{"compound": "reaction Si2Cl6* → 2 SiCl3* on Ni/Si-terminated NiSi(111) precovered with 2.6 Si per nm²", "system": "surface cell area 1.16 nm²", "method": "rev-vdW-DF2", "remark": "this method missed its lab check on clean surfaces' barriers; only an estimate, as no saddle converged; the clean surface's value is doubtful; it binds differently on the clean surface", "change in transition-state energy from the clean surface, with both energies relative to the gas [eV]": 0.45}